DFT results

| compound | system | method | remark | summed infrared intensity of their stretches (before the step, field normal to the surface) [km/mol] |
|---|---|---|---|---|
| β-Si3N4(10-10) with 4.5 NH2/nm² and 4.5 NH/nm² | those unreacted N-H bonds that were held in place (14 per cell) around the step N-H* + SiMe3(NMe2) → N-SiMe3* + HNMe2, computational cell 1.3 nm² in area | finite-field PBEsol | not checked against measurements; each bond is taken as a local mode | 24 |